Calculated properties

ordered InP₀.₈Sb₀.₂ (R3m, no. 160)
functional: PET-OMat-S (machine-learned potential)
bulk elastic modulus: 51 GPa

SiPtO₄ (P2/m, no. 10)
functional: DFT (PBEsol)
calculated energy band gap: 0.31 eV

La₂LuAlO₆ (P2₁/c, no. 14)
functional: MACE-MPA-0+D3(BJ) (machine-learned potential)
cell volume per atom: 12.6 Å3/atom

BaAuSi (P-6m2, no. 187)
functional: rev-vdW-DF2
ΔEf: -0.62 eV per atom

ZnHfN₂ (I4₁/amd, no. 141)
functional: DFT (PBEsol)
remark: doubtful: two programs disagree under PBEsol
calculated energy band gap: 1.07 eV

Ni₂PtMn (P4/mmm, no. 123), on the lattice of Ni2PtPd
functional: optB88-vdW
density of states within about 0.2 eV of the Fermi energy: 1.061 states/eV per atom
mean magnitude of the group velocity on the Fermi surface: 2.702 10⁵ m/s
DOS spin polarization near EF: -1.67 %
highest spin moment of any atom: 3.532 μ_B

B2 MnPd, -1% biaxial strain in the (110) plane
functional: DFT (PBEsol)
remark: not the ground state
total magnetic moment per atom: 2.18 Bohr magnetons per atom

HfTiMoPt (P4mm)
functional: HSE06 hybrid DFT
remark: without LO-TO splitting
highest Γ-point phonon frequency: 281 cm⁻¹